Task: estimate the r²SCAN result for monoclinic HgZnMgO₃ (P2/m, monoclinic) (+2% uniaxial deformation along [001]) (remark: doubtful: two programs disagree under PBEsol).
Answer: shortest Hg–neighbor distance in the first coordination shell 1.991 Å and distance from mercury to the furthest atom in its first coordination sphere 1.994 Å